DFT results

Compound; Space group; Functional; Lattice constant a [Å]; Lattice constant c [Å]; Density [g/cm³]; Mean distance to the nearest neighbour [Å]; Shortest distance between two atoms [Å]
In3Ga2P2As3; No. 160; PBE; 4.186; 51.44; 4.918; 2.518; 2.387